{"compound": "Ag2AlCa2Ga5", "space_group": "Amm2", "method": "PET-MAD-S 1.6 (machine-learned potential)", "formation energy from the elements [eV/atom]": -0.35}